Formula; Space group; System; Theory; Remark; Result
CaZnPtGe2; I-4m2; cadmium at the calcium position, 1 in 5; r2SCAN+SOC; doubtful: it includes the strain energy of another functional's geometry; substitution energy E_sub 2.9 eV
K3CrH6; Fm-3m; -; BLYP; -; magnetization M 0.3 μB/atom